Calculated properties

ordered GaP0.4As0.4Sb0.2 (R3m), P = 6 GPa / DFT (r2SCAN) / unit-cell parameter a 3.916 Å / cell parameter along the c axis 48.13 Å / density ρ 5.318 g/cm^3 / average distance from each atom to its closest neighbor 2.365 Å / shortest Ga nearest-neighbour distance 2.298 Å / maximum distance from Ga to its first-shell neighbors 2.574 Å